Computed values

Task: estimate the r2SCAN meta-GGA result for the (01-18) surface plane of Ba2AlNbO6 (space group R-3m, rhombohedral).
Answer: IP 5.36 eV

Task: estimate the r2SCAN meta-GGA result for the (10-14) surface plane of MgB2N2 (space group R-3m, rhombohedral).
Answer: IP 2.31 eV

Task: estimate the r²SCAN+rVV10 result for the (0001) surface of Cu2HfI6 (space group P-3).
Answer: IP 5.59 eV

Task: estimate the r²SCAN+U result for the (100) surface plane of Cu3Ti2Ta2O12 (space group Pn-3, cubic).
Answer: IP 5.97 eV

Task: estimate the r2SCAN meta-GGA result for the (10-2) surface of TlGa5(OH)6F12 (space group P-1).
Answer: IP 8.68 eV

Task: estimate the r2SCAN meta-GGA result for the (010) surface plane of NaCoTiO4 (space group Pmmn, orthorhombic) (non-spin-polarized).
Answer: IP 2.01 eV

Q: What does r2SCAN meta-GGA give for the (110) surface of Hf3O3N2 (space group Cmcm)?
A: The IP is 5.57 eV.

Task: estimate the r²SCAN+rVV10 result for the (001) surface plane of HgAlSiAs3 (space group C222, orthorhombic).
Answer: IP 4.95 eV

Q: What does r2SCAN meta-GGA give for the (10-1) surface plane of SrNdAlGeO6 (space group C2/c, monoclinic) (remark: 4f levels left out)?
A: The IP is 6.50 eV.

Q: What does r2SCAN meta-GGA give for the (11-20) surface of InGaN2 (space group R3m)?
A: The IP is 5.35 eV.

Task: estimate the r²SCAN+D4 result for the (001) surface plane of Y2O2Te (space group I4/mmm, tetragonal).
Answer: IP 6.14 eV

Q: What does r²SCAN+rVV10 give for the (010) surface of Ag2ZnSiSe4 (space group Pc)?
A: The IP is 5.87 eV.

Task: estimate the r²SCAN+rVV10 result for the (0001) surface of PbI2 (space group P63/mmc).
Answer: IP 6.62 eV

Task: estimate the r2SCAN meta-GGA result for the (100) surface plane of Dy2O3 (space group Pbcn, orthorhombic) (remark: 4f levels left out).
Answer: IP 4.67 eV

Task: estimate the r2SCAN meta-GGA result for the (02-1) surface plane of Ca2Zr3O8 (space group P-1, triclinic).
Answer: IP 6.47 eV

Task: estimate the r2SCAN meta-GGA result for the (010) surface plane of CsGaS2-mC16.
Answer: IP 4.91 eV

Q: What does r²SCAN+rVV10 give for the (111) surface plane of Cs8PdI6 (space group I4/mmm, tetragonal)?
A: The IP is 2.72 eV.

Q: What does r2SCAN meta-GGA give for the (100) surface plane of CdBe2Se3 (space group Cmc21, orthorhombic)?
A: The IP is 6.50 eV.

Task: estimate the r²SCAN+U result for the (10-11) surface of K2Ni2Ti2O7 (space group P-31m).
Answer: IP 3.75 eV

Task: estimate the r2SCAN meta-GGA result for the (100) surface plane of Pb2SiO5 (space group C2/c, monoclinic).
Answer: IP 6.54 eV

Task: estimate the r2SCAN meta-GGA result for the (121) surface plane of DyGaO3 (space group Pnma, orthorhombic) (remark: 4f levels left out).
Answer: IP 6.64 eV

Task: estimate the r2SCAN meta-GGA result for the (100) surface plane of Al3PSe3 (space group Cmc21, orthorhombic).
Answer: IP 5.82 eV

Task: estimate the r2SCAN meta-GGA result for the (100) surface plane of InAlF6 (space group Fm-3m, cubic).
Answer: IP 9.26 eV

Q: What does r2SCAN meta-GGA give for the (100) surface of HgAl2O4 (space group Fd-3m)?
A: The IP is 5.72 eV.

Task: estimate the r2SCAN meta-GGA result for the (010) surface plane of PbGeS4 (space group P21/c, monoclinic).
Answer: IP 6.48 eV

Q: What does r2SCAN meta-GGA give for the (10-11) surface plane of Cr2(TeO3)3 (space group P63/m, hexagonal)?
A: The IP is 5.62 eV.

Q: What does r²SCAN+rVV10 give for the (010) surface plane of CuBeGaSeS2 (space group Cc, monoclinic)?
A: The IP is 5.34 eV.

Task: estimate the r2SCAN meta-GGA result for the (0001) surface of ErOF (space group R-3m) (remark: 4f levels left out).
Answer: IP 6.84 eV

Task: estimate the r2SCAN meta-GGA result for the (100) surface plane of YAgBr2Cl2 (space group Cmmm, orthorhombic).
Answer: IP 6.28 eV

Q: What does r²SCAN+rVV10 give for the (112) surface plane of tetragonal CsAuI3 perovskite (space group I4/mmm, tetragonal)?
A: The IP is 6.05 eV.

Q: What does r²SCAN+rVV10 give for the (102) surface plane of Be2GeSiP4 (space group I-42m, tetragonal)?
A: The IP is 5.72 eV.

Q: What does r²SCAN+rVV10 give for the (20-1) surface plane of BS (space group C2/m, monoclinic)?
A: The IP is 5.73 eV.